SCAN gives Y2Sc2GaN5 in C2/m a conduction-band effective mass of 0.34 m_e. rev-vdW-DF2 gives MgSn3O4 in Amm2 a conduction-band effective mass of 0.33 m_e. GFN1-xTB (tight binding) predicts that beta-trisilicon tetranitride in P63/m, no. 176 has a conduction-band effective mass of 1.25 m_e. Measurements on Si3N4 (amorphous) find an electron mass of 0.5 m_e (film, approximate value). PBEsol predicts that a nanosheet of plumbous oxide (in the SnO lattice) (remark: doubtful: it relaxed to a cell whose proportions differ from the given one's by over 8%) has a conduction-band effective mass of 0.33 m_e. PW91 predicts that zinc metasilicate in C2/m, no. 12 (uniaxially strained by -2.25% along [010], zero transverse strain) has a conduction-band effective mass of 0.32 m_e. LAK gives TiC3O8 in C2/m, no. 12 (remark: doubtful) a conduction-band effective mass of 0.85 m_e. PBEsol gives In2Ga3P2As3 in Imm2, no. 44 (-3% axial strain in the [001] direction) a conduction-band effective mass of 0.03 m_e. PW91 predicts that AsAlO3 in R3m, no. 160 has a conduction-band effective mass of 0.76 m_e. PBEsol predicts that CaMgW2O8 in I-4, no. 82 (remark: doubtful) has a conduction-band effective mass of 2.42 m_e. rVV10 gives NaLi2CuTiSe4 in P-42m a conduction-band effective mass of 1.14 m_e. PBE gives SnGeO4 in P21/c, no. 14 ((001)-plane biaxial strain: +3%, cell clamped out of plane) (remark: doubtful: the gap is so narrow that the bands may be inverted) a conduction-band effective mass of 0.15 m_e. LAK predicts that SnGe3Se4 in Pm, no. 6 (shear strain of +2.25% between the [010] and [001] directions) has a conduction-band effective mass of 0.24 m_e. PBEsol predicts that dipotassium fluorophosphate in Pnma, no. 62 (+1.2% axial strain in the [100] direction) has a conduction-band effective mass of 0.53 m_e. PBE predicts that La2HfN2S2 in P-6m2, no. 187 (remark: doubtful: the gap is so narrow that the bands may be inverted) has a conduction-band effective mass of 0.19 m_e. mBJ predicts that YScAl2O6 in Imm2, no. 44 has a conduction-band effective mass of 1.92 m_e. r2SCAN+D3(BJ) predicts that HfSnS4 in P-3m1 (-0.8% uniaxial strain along [11-20]) (remark: doubtful) has a conduction-band effective mass of 0.47 m_e. PBE gives chalcopyrite copper thiogallate a conduction-band effective mass of 0.14 m_e. Experimentally, it has an electron mass of 0.13 m_e (phase-shift-difference). PBEsol gives nickel tantalate in P-1, no. 2 (remark: doubtful) a conduction-band effective mass of 2.95 m_e. PBEsol predicts that Y3Sc2InN6 in Cm, no. 8 (shear strain of +1.5% between the [100] and [010] directions) (remark: doubtful) has a conduction-band effective mass of 0.34 m_e. PBE predicts that RbBiSe2 in R-3m, no. 166 has a conduction-band effective mass of 0.18 m_e. RPBE gives SiGeO4 in P21 (+3% biaxial strain in the (001) plane) a conduction-band effective mass of 0.57 m_e. LDA predicts that Sc3Ga2Al3N8 in Pm, no. 6 has a conduction-band effective mass of 0.31 m_e. PBEsol gives Cu2GaInO4 in P-3m1, no. 164 a conduction-band effective mass of 0.48 m_e. LDA predicts that diniobium pentoxide in Pmm2, no. 25 ((010)-plane biaxial strain: +1%, cell clamped out of plane) has a conduction-band effective mass of 0.55 m_e. As measured, Nb2O5 (α) has an electron mass of 4 m_e (oxygen-deficient, n-type, Seebeck effect). optB88-vdW predicts that palladium diarsenide in C2/c, no. 15 has a conduction-band effective mass of 0.20 m_e. PBE+D3(BJ) predicts that W3MoS8 in Pmm2, no. 25 (-1% isotropic strain within the (010) plane) (remark: doubtful) has a conduction-band effective mass of 0.58 m_e. r2SCAN gives Mg2SnGeO6 in R3, no. 146 a conduction-band effective mass of 0.29 m_e. LDA gives SnHfO3 in R-3, no. 148 (+3% isotropic strain within the (0001) plane) (remark: doubtful: it relaxed to a cell whose proportions differ from the given one's by over 8%) a conduction-band effective mass of 0.98 m_e. PW91 predicts that a sheet of GaSe (on the lattice of GaS) has a conduction-band effective mass of 0.60 m_e. PBE predicts that ScCu2GaO4 in P-3m1, no. 164 ((0001)-plane biaxial strain: +3%, cell clamped out of plane) has a conduction-band effective mass of 0.45 m_e. PBEsol predicts that löllingite-type ruthenium diarsenide (-1.5% axial strain in the [010] direction) has a conduction-band effective mass of 0.71 m_e. r2SCAN gives clinopyroxene calcium magnesium disilicate (-2% isotropic strain within the (001) plane) a conduction-band effective mass of 0.45 m_e.